LaRhPdGa2 (space group I-4m2, tetragonal), Si_Ga center, 1 in every 10 substituted by r2SCAN+SOC → average DOS within approximately ±0.4 eV of the Fermi level 0.595 states/eV per atom
Ta3Si (space group P1, triclinic), Nb_Ta center (4-fold site), 1 in every 24 substituted by r2SCAN+D3(BJ)-ATM → average DOS within approximately ±0.4 eV of the Fermi level 0.610 states/eV per atom
Hf3In5 (space group Cmmm, orthorhombic) by optB88-vdW → average DOS within approximately ±0.4 eV of the Fermi level 0.526 states/eV per atom
Nb7C3N4 (space group P-6m2, hexagonal) by DFT-HSE06 → average DOS within approximately ±0.4 eV of the Fermi level 0.351 states/eV per atom
NbMo7 (space group P4/mmm), W substituting for Nb, 1 in 4 by r2SCAN+SOC → average DOS within approximately ±0.4 eV of the Fermi level 0.520 states/eV per atom
LaPtSn2 (space group P2_1/m, monoclinic), K_La center (15-fold site), 1 in every 8 substituted by DFT-HSE06 → average DOS within approximately ±0.4 eV of the Fermi level 0.305 states/eV per atom
RhAuP2O8 (space group C2/m, monoclinic) by DFT-r2SCAN → average DOS within approximately ±0.4 eV of the Fermi level 0.387 states/eV per atom
LaPdHg (space group P31m, trigonal), Zn_Pd center (next to 6 Hg and 3 La), 1 in every 9 substituted by r2SCAN+rVV10 → average DOS within approximately ±0.4 eV of the Fermi level 0.640 states/eV per atom
TaNi14Ga (space group P4/mmm, tetragonal), Fe_Ni center (site 1 of 5), 1 in every 28 substituted by DFT-r2SCAN → average DOS within approximately ±0.4 eV of the Fermi level 0.864 states/eV per atom, electron spin polarization in an energy window around E_F -62.23 %, total magnetic moment per cell 15.21 Bohr magnetons, largest single-site spin moment (m_max) 3.296 Bohr magnetons
MoVSn2S8 (space group P3m1, trigonal) by r2SCAN+D3(BJ) → average DOS within approximately ±0.4 eV of the Fermi level 0.140 states/eV per atom, largest single-site spin moment (m_max) 1.162 Bohr magnetons
Zr3Zn3N (space group Fd-3m, cubic), As_Zn center (6-fold site), 1 in every 12 substituted by r2SCAN+SOC → average DOS within approximately ±0.4 eV of the Fermi level 0.561 states/eV per atom
Hf3RhCu2Al3 (space group P31m, trigonal), Ru_Rh center, 1 in every 6 substituted by mBEEF → average DOS within approximately ±0.4 eV of the Fermi level 0.648 states/eV per atom
CaNi4Sn2 (space group I4/mcm, tetragonal) by DFT-HSE06 → average DOS within approximately ±0.4 eV of the Fermi level 0.391 states/eV per atom
Ir5Co7 (space group Pmm2, orthorhombic), v_Ir⁰ center (site 1 of 5), cell size N_atoms = 48 by DFT-r2SCAN → average DOS within approximately ±0.4 eV of the Fermi level 0.899 states/eV per atom, electron spin polarization in an energy window around E_F -38.18 %, total magnetic moment per cell 61.02 Bohr magnetons, largest single-site spin moment (m_max) 2.063 Bohr magnetons
Heusler MnCo2Ge, Pd_Ge center, 1 in every 8 substituted by AM05 → average DOS within approximately ±0.4 eV of the Fermi level 0.630 states/eV per atom, electron spin polarization in an energy window around E_F 36.43 %, total magnetic moment per cell 37.21 Bohr magnetons, largest single-site spin moment (m_max) 2.831 Bohr magnetons
Ti3Pd (space group Pm-3n, cubic), Au_Pd center, 1 in every 8 substituted by DFT-HSE06 → average DOS within approximately ±0.4 eV of the Fermi level 0.846 states/eV per atom